* Ce2NBr3 in I41/a: HSE06 hybrid DFT calculated band gap 3.81 eV